First-principles data

According to vdW-DF-C09, Rb2InCuCl6 (#225) has a density of states within about 0.2 eV of the Fermi level of 0.165 states/eV per atom.
At the GGA-PBEsol level, PdNi3Si4 (Pm) (+3% biaxial strain in the (001) plane, other dimensions held) shows a density of states within about 0.2 eV of the Fermi level of 0.272 states/eV per atom, an energy relative to the unstrained cell of 27.03 meV/atom and a mean in-plane stress, positive in tension of 10.78 GPa.
According to MS2, ThRu2Pb2 (#139) has a density of states within about 0.2 eV of the Fermi level of 0.494 states/eV per atom.
At the r²SCAN level, ordered Sn0.25Si0.75 (#156) (at the lattice parameters of GeSi3) shows a density of states within about 0.2 eV of the Fermi level of 0.062 states/eV per atom.
According to PBE+D3(BJ), WRuO4 (#187) has a density of states within about 0.2 eV of the Fermi level of 0.625 states/eV per atom, a spin polarisation near the Fermi level of 26.50 % and a largest spin moment on one atom of 0.515 μB.
At the GGA-PBEsol level, Co3Fe (Pm-3m) shows a density of states within about 0.2 eV of the Fermi level of 1.085 states/eV per atom, a spin polarisation near the Fermi level of -56.82 %, a shear modulus (Hill average) of 100.3 GPa, a Young's modulus (Hill average) of 262.1 GPa, an elastic constant C11 of 301.1 GPa and an elastic constant C12 of 188.2 GPa.
At the revPBE level, MgScPtSi (#186) shows a density of states within about 0.2 eV of the Fermi level of 0.287 states/eV per atom.
According to GGA-PBE, a sheet of CrTe2 (-0.8% uniaxial strain along a shortest lattice vector) has a density of states within about 0.2 eV of the Fermi level of 0.578 states/eV per atom, a spin polarisation near the Fermi level of 67.02 % and a largest spin moment on one atom of 2.686 μB.
At the r²SCAN level, Pt2HgCoO4 (P2/m) (remark: doubtful) shows a density of states within about 0.2 eV of the Fermi level of 0.491 states/eV per atom.
According to LDA, CrB-type SrSi (#63) has a density of states within about 0.2 eV of the Fermi level of 0.392 states/eV per atom.
According to GGA-PBEsol, AuCuSnBi (#156) has a density of states within about 0.2 eV of the Fermi level of 0.432 states/eV per atom and a mean Fermi velocity of 7.933 10⁵ m/s.
According to GGA-PBEsol, BaVSe3 (P63/mmc) (no spin) has a density of states within about 0.2 eV of the Fermi level of 0.904 states/eV per atom.